{"compound": "ZrPd3", "space_group": "Pm-3m", "method": "optB88-vdW", "remark": "without LO-TO splitting", "ω_max(Γ) [cm⁻¹]": 195}
{"compound": "CaGaAlS4", "space_group": "P4/nbm", "system": "on the lattice of SrGaAlS4", "method": "r²SCAN", "remark": "without LO-TO splitting", "ω_max(Γ) [cm⁻¹]": 490}